{"compound": "orthorhombic V₂CuO₆", "space_group": "Amm2, orthorhombic", "method": "HSE06", "density [g/cm³]": 3.292, "mean distance to the nearest neighbour [Å]": 1.743, "lattice constant a [Å]": 5.135, "lattice constant b [Å]": 5.364, "lattice constant c [Å]": 9.574}
{"compound": "tetragonal NaCs₂SbO₄", "space_group": "I4̄, tetragonal", "method": "PBEsol", "density [g/cm³]": 4.600, "mean distance to the nearest neighbour [Å]": 2.243, "lattice constant a [Å]": 6.446, "lattice constant c [Å]": 8.247, "mean distance from the Cs site to its 4 nearest neighbours [Å]": 3.067}
{"compound": "cubic CoTa₇", "space_group": "Pm3̄, cubic", "system": "-0.75% biaxial strain in the (001) plane", "method": "r²SCAN", "density [g/cm³]": 16.02, "mean distance to the nearest neighbour [Å]": 2.626, "shortest distance from Co to its first shell of neighbours [Å]": 2.865, "longest distance from Co to its first shell of neighbours [Å]": 2.896, "strain normal to the (001) plane [%]": 0.639}
{"compound": "BeSrCaFeO6", "space_group": "F-43m", "method": "r²SCAN", "density [g/cm³]": 3.863, "mean distance to the nearest neighbour [Å]": 2.035, "lattice constant a [Å]": 7.916, "mean distance from the Be site to its 12 nearest neighbours [Å]": 2.805}
{"compound": "orthorhombic Cu₄Ir", "space_group": "Immm, orthorhombic", "method": "PBEsol", "density [g/cm³]": 12.30, "mean distance to the nearest neighbour [Å]": 2.497, "lattice constant a [Å]": 2.533, "lattice constant b [Å]": 3.685, "lattice constant c [Å]": 12.91, "mean distance from the Cu site to its 12 nearest neighbours [Å]": 2.567}
{"compound": "quaternary Heusler CoFeCrGe", "space_group": "F4̄3m, cubic", "system": "-1.6% biaxial strain in the (001) plane", "method": "PBEsol", "density [g/cm³]": 8.920, "mean distance to the nearest neighbour [Å]": 2.438, "shortest distance from Co to its first shell of neighbours [Å]": 2.438, "longest distance from Co to its first shell of neighbours [Å]": 2.438, "strain normal to the (001) plane [%]": 2.787}
{"compound": "PbLaBiZrO6", "space_group": "R3", "method": "HSE06", "density [g/cm³]": 7.692, "mean distance to the nearest neighbour [Å]": 2.175, "lattice constant a [Å]": 6.100, "lattice constant c [Å]": 14.92, "mean distance from the Pb site to its 6 nearest neighbours [Å]": 2.532}
{"compound": "TiAgB", "space_group": "P-3m1", "method": "r²SCAN", "density [g/cm³]": 7.008, "mean distance to the nearest neighbour [Å]": 2.314, "lattice constant a [Å]": 3.011, "lattice constant c [Å]": 10.05, "mean distance from the Ag site to its 12 nearest neighbours [Å]": 2.956}
{"compound": "Ti5As3", "space_group": "P63/mcm", "method": "r²SCAN", "density [g/cm³]": 6.073, "mean distance to the nearest neighbour [Å]": 2.556, "lattice constant a [Å]": 7.524, "lattice constant c [Å]": 5.177, "mean distance from the As site to its 11 nearest neighbours [Å]": 2.752}
{"compound": "orthorhombic TiGeO₄", "space_group": "Cmmm, orthorhombic", "method": "r²SCAN", "density [g/cm³]": 5.143, "mean distance to the nearest neighbour [Å]": 1.909, "lattice constant a [Å]": 6.389, "lattice constant b [Å]": 6.425, "lattice constant c [Å]": 2.902, "mean distance from the Ti site to its 6 nearest neighbours [Å]": 1.953}
{"compound": "tetragonal Pt₂Si₃", "space_group": "P4̄c2, tetragonal", "method": "r²SCAN", "density [g/cm³]": 10.17, "mean distance to the nearest neighbour [Å]": 2.472, "lattice constant a [Å]": 5.977, "lattice constant c [Å]": 8.672, "mean distance from the Pt site to its first shell of neighbours [Å]": 2.550}
{"compound": "alpha-CF₄", "space_group": "C2/c, monoclinic", "system": "at 1 GPa", "method": "HSE06+D3", "density [g/cm³]": 2.408, "mean distance to the nearest neighbour [Å]": 1.325, "shortest distance from F to its first shell of neighbours [Å]": 1.324, "longest distance from F to its first shell of neighbours [Å]": 1.325}